{"compound": "orthorhombic Fe5Ni3", "space_group": "Fmmm", "method": "r²SCAN", "volume scaling exponent of the magnetic moment": 0.56, "bulk modulus [GPa]": 182}
{"compound": "Mn", "space_group": "P4132", "method": "r²SCAN", "interband contribution to ε2 at 0.5 eV": 61, "interband contribution to ε2 at 0.75 eV": 49, "interband contribution to ε2 at 1 eV": 40, "interband contribution to ε2 at 1.25 eV": 33, "interband contribution to ε2 at 1.5 eV": 29, "interband contribution to ε2 at 2 eV": 23}
{"compound": "monoclinic KZn(BH4)Cl2", "space_group": "P2_1/m", "method": "r²SCAN", "average Bader volume of K [Å³]": 22.5, "average Bader volume of Zn [Å³]": 12.4, "average Bader volume of B [Å³]": 4.1, "average Bader volume of H [Å³]": 11.5, "average Bader volume of Cl [Å³]": 32.8}
{"compound": "MoO3", "space_group": "P-1", "method": "r²SCAN", "electron effective mass in a direction tilted 6 degrees from the a axis [m_e]": 0.47, "electron effective mass at 6° from the normal to the ac plane [m_e]": 0.67, "electron mass parallel to the c-axis [m_e]": 28}